First-principles data

P63mc ZnO(10-10) on P4/mbm RbAlF4(100) was studied in r²SCAN+rVV10 with HSE06 band edges, where its valence band offset (film relative to the substrate) equals 2.41 eV and its conduction band offset (film relative to the substrate) equals -4.73 eV.

the Fm-3m PbSe(110)/Cmc2_1 Mg2PN3(100) heterointerface was studied in r²SCAN+rVV10 with HSE06 band edges, where its valence band offset (film relative to the substrate) equals 0.91 eV.